Calculated properties

Crystal  System  Method  Remark  Mean bond length of N bound to 4 cations (at the surface) [Å]  Mean Bader charge of N bound to 4 cations (at the surface) [e]
free-standing rock-salt (Fm-3m) AlN(110) slab with 6 cation layers  pristine surface  r²SCAN+rVV10  not checked against measurements  1.97  -2.27